First-principles data

[PBEsol] Co4Al3Ge in P4/mmm: unit-cell parameter a = 2.836 Å, unit-cell edge length c = 11.32 Å, density = 7.097 g/cm3, avg. NN distance r_NN = 2.437 Å
[WC] Li₂Ga₂Se₃S in C2: hole eff. mass (directional harmonic avg.) = 0.465 m_e, excess enthalpy over a mechanical mixture of I4̄2d LiGaS₂ and I4̄2d LiGaSe₂ = 1.948 meV per atom
[PBEsol] Hf₂InN in R3̄m: B_0 = 153 GPa
[HSE06] Ga₂SSe₂ in Imm2 (remark: doubtful): hole eff. mass (directional harmonic avg.) = 1.100 m_e
[BEEF-vdW] In2GaP2As in I-4m2: theoretical E_gap = 0.17 eV
[evGW@r2SCAN] MgSe in P4₂/mnm, biaxial ε_∥ = +0.8%, (100) plane: theoretical minimum vertical band gap = 4.872 eV [experiment: unstrained MgSe (zinc blende, F-43m): band gap = 4.05 eV (300 K)]
[LDA (VWN)] Ti₂W₃N₅ in P6̄m2: theoretical E_gap = 0.00 eV
[PBEsol] CdAgBi in P63mc, on the lattice of SrAgBi (remark: without LO-TO splitting): highest-frequency Γ mode without LO–TO splitting = 131 cm⁻¹
[r2SCAN+D3(BJ)-ATM] Na2Li2CaP2 in R-3m, on the lattice of Na2Li2SrP2: ε_s = 15.4
[optB88-vdW] KAuTe in F4̄3m: theoretical E_gap = 0.00 eV
[PBEsol] Mg₂Cd₃S₅ in R3m: V/N = 23.8 A^3/atom
[HSE06] W₂MoPt in Pmmm: ΔH_f = 0.13 eV atom⁻¹
[vdW-DF3-opt2] PdPtSi in F4̄3m: electronic DOS in a window of about ±0.2 eV centered on the Fermi energy = 0.469 states/eV per atom, average v_F = 6.309 10⁵ m/s
[SCAN] HgInAlTe₄ in I4̄ (remark: doubtful: it includes the strain energy of another functional's geometry): ΔH_f = -0.38 eV atom⁻¹
[HSE06] KMg₄SbBi₂ in P4/mmm, uniaxial strain ε = +1.6% along [001]: V/N = 31.9 A^3/atom
[PBEsol] RbSnInBr₂Cl₄ in C2: m_e* = 1.00 m_e